Computed values

r²SCAN predicts that an O atom (bonded to 1 In, 1 Ga and 1 Zn; 3.59 Å from the defect) at interstitial H (charge +1; as a hydroxyl; nearest metals Ga at 2.4 Å, Zn at 2.5 Å, Ga at 2.7 Å, Zn at 2.8 Å and In at 2.9 Å) in amorphous 1:1:2 indium-gallium-zinc oxide (remark: such values missed their lab check; a learned potential made the glass) has a ¹⁷O C_Q of 4.92 MHz and a η (EFG) of 0.46.

r2SCAN molecular dynamics predicts that the recoil ejection of F from the surface of amorphous HfO2 with 6.7 OH per nm², then modified (added HF: 0.8 per nm²) (kick along the outward normal to the F atom, which has 1 F-Hf bond to the surface and lies 0.48 Å below the highest atom, 1.19 nm² cell at 0 K, one trajectory after a recoil of 8.904 eV) (remark: the fragment may still share charge with the slab where its flight was stopped; a learned potential made the glass) has a displacement of F along the outward surface normal after 5.79 fs of 0.54 Å, a displacement of F along the outward surface normal after 12.06 fs of 1.07 Å, a displacement of F along the outward surface normal after 17.75 fs of 1.52 Å, a displacement of F along the outward surface normal after 25.09 fs of 2.05 Å, a displacement of F along the outward surface normal after 33 fs of 2.59 Å and a displacement of F along the outward surface normal after 39.98 fs of 3.03 Å.

optB88-vdW//rev-vdW-DF2 gives CH2CCH on the Al/Cu-terminated (101) facet of the θ phase of CuAl2 (remark: the same calculation in rev-vdW-DF2 missed its lab check) a reaction energy of formation from gaseous CH4 and gaseous H2 of 3.49 eV.

r²SCAN predicts that an O atom (bonded to 3 In and 1 Ga; 3.40 Å from the defect) at an O vacancy (charge 0; the missing O was bonded to 2 In and 1 Ga; nearest metals In at 1.8 Å, Ga at 1.8 Å, In at 2.5 Å, Ga at 3.6 Å and Ga at 3.6 Å) in amorphous indium gallium oxide with an atomic In:Ga ratio of 1:2 (remark: such values missed their lab check; a learned potential made the glass) has a ¹⁷O C_Q of 1.72 MHz and a η (EFG) of 0.80.

r2SCAN+rVV10 gives the band of the bend of OH bonded to two La (mixed with the bend of OH bonded to three La; the 3rd highest in wavenumber of 3 such; one mode per cell) at the reacting site before the step O-H* + MoO2Cl2 → O-MoO2Cl* + HCl on hydroxylated (0001) face of La2O3 in the hexagonal phase with an areal density of 10.0 OH per nm² (cell area 1.2 nm²) (remark: not checked against measurements; one of several forms of this termination) an integrated IR absorption intensity per cell, polarised along the surface normal of 14 km/mol.

harmonic transition-state theory on optB88-vdW//rev-vdW-DF2 predicts that the reaction Ru(cymene)(chd)* → Ru(cyclo[CH2CHCHCHCHCH])(cymene)* + H* on Ru(0001) (chd: 1,3-cyclohexadiene, cymene: p-cymene) (remark: the same calculation in rev-vdW-DF2 missed its lab check on barriers; an adsorbate's ring lies on the surface, and has nearly left its metal) has a log10 of the reverse rate constant in s⁻¹ at 300 °C, per site at unit coverages of -13.9.

HSE06 on r2SCAN geometries gives 1.3×10²¹ cm⁻³ Pb-doped SiC (polytype 4H, P63mc, Si-site dopant fraction 2.78%) (r2SCAN cell dimensions of the dopant-free crystal, periodic neutral dopants, h site 4-fold coordinated by C, local point group 3m, spin-orbit effects excluded) (remark: this method missed its lab check; another form is close in energy, and other methods may prefer it) a calculated doping-induced band gap change between the host-like band edges of -0.047 eV.

B3LYP-D4/C-PCM with no outer waters predicts that the neutral complex [Cu(NO3)(OH)(H2O)4] in water (octahedral, doublet, ligand bound by 1 O; ligand, in any protonation state: nitrate) has an O-H bond distance (most positive H) of 0.972 Å, a zero-point vibrational energy (ZPVE) of 327.6 kJ/mol and a number of atoms coordinated to Cu of 6.

RPBE//r2SCAN+rVV10 gives the reaction O-H* + AlCl3 → O-AlCl2* + HCl (first ligand exchange) on chlorinated α-Al2O3(0001) bearing 5.1 nm⁻² terminal Cl and 5.1 nm⁻² bridging OH (1.37 nm² supercell) (remark: not checked against measurements) an E_ads before reaction (negative = bound) of 0.65 eV, a reaction energy from separated reactants to separated products of 1.38 eV, an energy of the adsorbed products relative to the separated reactants, prior to desorption of 1.39 eV and a desorption energy of the gas-phase product of -0.02 eV.

HSE06 predicts that cobalt substituting for magnesium in MgO (charge -1, spin 1, about Oh symmetry, nucleus: Co with 6 O at 2.21 Å, part of the defect and with the most spin) (remark: transition-metal guests' couplings missed their lab check; the orbital term is left out, and may be large) has a one-third of the trace of the ⁵⁹Co hyperfine tensor of -187 MHz and an anisotropic ⁵⁹Co hyperfine parameter b (A∥ = a + 2b) of 0.00 MHz.

r²SCAN predicts that an O atom (bonded to 4 Ga at 1.93 to 2.17 Å) in amorphous indium gallium oxide with an atomic In:Ga ratio of 1:5 (melt-quench model no. 8, without defects) (remark: such values missed their lab check; a learned potential made the glass) has a ¹⁷O C_Q of -2.84 MHz and a η (EFG) of 0.23.

RPBE//rev-vdW-DF2 predicts that the elementary step CH3OH* → CH3O* + H* on EtCp-covered Mo(110) (2.3 EtCp nm⁻²) (surface cell area 1.75 nm²) (remark: not checked against measurements) has a reaction energy with each species adsorbed separately of -0.71 eV.

rev-vdW-DF2 gives the H-transfer step from adsorbed CH2CNHCH2 to the Ni(111) surface, CH2CNHCH2* → CH2CNHCH* + H* a d(C–H) at the transition state for the bond being cleaved of 1.68 Å, an abs(ν_imag) at the TS, rigid slab of 818 cm⁻¹, a net adsorbate charge at the transition state from Bader analysis of -0.57 e and a ΔE_ZPE‡ for the forward reaction of -0.17 eV.

r²SCAN gives a Ga atom (bonded to 4 O; 3.33 Å from the defect) at interstitial H (charge -1; as a hydroxyl; nearest metals Ga at 2.4 Å, Ga at 2.5 Å, In at 2.5 Å, Ga at 3.3 Å and Ga at 3.5 Å) in amorphous 1:4:1 indium-gallium-zinc oxide (remark: such values missed their lab check; a learned potential made the glass; the structure isn't a minimum in HSE06; metals trap two of the electrons, and in HSE06 such forms are almost never as stable as charge +1; includes a lasting rearrangement of the glass) a quadrupole interaction constant C_Q of the ⁷¹Ga nucleus of 19.4 MHz and a η (EFG) of 0.88.

r²SCAN gives C migration by the interstitial mechanism in cubic Y2O3 (Ia-3) (path: the lowest for long-range travel along one line, charge -2) (remark: not checked against measurements) a barrier height for migration of 1.51 eV.

HSE06 ΔSCF on r2SCAN+rVV10 geometries predicts that a C atom (in C8H20N2OTa; bonded to 2 H, N and C; C-N 1.47 Å, C-C 1.52 Å) of the adsorbed product of the step O-Ta(NtBu)(NEt2)2* + H2O → O-Ta(NtBu)(NEt2)(OH)* + HNEt2 (earlier: Ta(NtBu)(NEt2)3 binds at O-H and loses NEt2 as HNEt2) on OH-terminated amorphous Ta2O5 (4.7 OH nm⁻²) (adsorbed at an areal density of 0.79/nm²) (remark: not checked against measurements; one small patch, and a learned potential made the glass; the surface is metastable, as it has a lower form; the product may have lower forms) has a core-level C 1s binding-energy shift (relative to C bonded to 2 H, N and C in gaseous Ta(NtBu)(NEt2)3, a mean over 6 such atoms) of -0.02 eV.

rev-vdW-DF2 predicts that an ordered monolayer of the phosphonic acid C7H9O3P (R-PO(OH)2 → RPO3H* + ½ H2, R = benzyl) on bare Rh(111) surface (areal density 3.22 nm⁻², 1-molecule supercell) (remark: this kind of calculation missed its lab check; such tilts were far too large) has an off-normal tilt of the molecular chains of 58 degrees.

TASK gives the V_N + 2F defect close to the SiO2/GaN(1-100) interface (within GaN, 0.5 Å from interface no. 1) (remark: one site in one model; shallow levels aren't counted; its depth differs with its charge) a preferred charge state in the p-type limit (Fermi level at the GaN VBM) of 1 e and a q(EF = E_CBM), GaN of -1 e.

r2SCAN+rVV10 predicts that the reaction S-S + CH3OH → S-OCH3 + H-S of one molecule with one S-S bond in a-GeS2 (at one 2.06 Å bond picked for a low transition state, with the attacked S bonded to 1 S and 1 Ge, and the leaving S to 1 S and 1 Ge at an angle of 93° to the bond, before the molecule comes) (remark: a learned potential made the glass) has a q_Bader(attacked S) of -0.32 e and a net Bader charge on the departing S of -0.32 e.

r2SCAN+rVV10 predicts that a freestanding (001)-oriented ZrO2 thin film 2 cation layers thick, cut from the ferroelectric orthorhombic Pca2_1 phase (bulk P along [001], H2O surface density of 2 per 27 Å² on each of the two faces) (remark: this method missed its lab check; includes the effect of the field from its faces' net charge; it may have no barrier to the lower form; rough, as the bare film leaves this phase; only metastable) has a total-energy change on adsorption per H2O added to the pristine slab (negative if stabilizing) of -1.376 eV.

r2SCAN+rVV10//rev-vdW-DF2 gives Ni(CH2CHCH2)* scission to Ni(CH2CCH2)* + H* over Ni-terminated δ-phase Ni2Si (100) (lattice axes b < a < c) carrying 8.6 preadsorbed SiCl per nm² (surface cell area 1.05 nm²) (remark: the same calculation in rev-vdW-DF2 missed its lab check on clean surfaces' barriers; an adsorbed state may be short-lived; the layer has a lower arrangement that the search missed; counts from the reactant's rearranged layer; the top may be too high, as its layer is in a higher form than the reactant's; a lower path may have been missed; no saddle, and the path may rise further) a peak energy of the proposed pathway relative to the adsorbed products at infinite separation of 1.47 eV.

LAK on r2SCAN geometries predicts that an O atom (bonded to 2 In and 1 Ga; 3.72 Å from the defect) at interstitial H (charge -1; as a hydroxyl; nearest metals Ga at 2.2 Å, Zn at 2.4 Å, Zn at 2.5 Å, Ga at 2.5 Å and Zn at 2.6 Å) in amorphous 1:2:1 indium-gallium-zinc oxide (remark: such values missed their lab check; a learned potential made the glass; metals trap two of the electrons, and in HSE06 such forms are almost never as stable as charge +1; includes a lasting rearrangement of the glass) has a ¹⁷O C_Q of 4.60 MHz.

optB86b-vdW predicts that a bilayer of PtSSe (S-Pt-Se from the bottom) on PtSSe (Se-Pt-S from the bottom) midway between AcB CaB and AcB AbC stacking (stacking sequence read from the bottom up, capital letters denote anions) (remark: not checked against measurements; sensitive to the choice of valence shells) has an energy relative to AcB CaB stacking of 28.64 meV per unit cell and an interlayer spacing d (between the facing atomic planes) of 2.845 Å.

rev-vdW-DF2 gives an ordered monolayer of the amine C4H11N (R-NH2 → RNH2*, R = butyl) on bare Au(111) (5.49 molecules per nm², 2 per cell) (remark: not checked against measurements; without the herringbone reconstruction) a work function of the bare surface of 5.48 eV.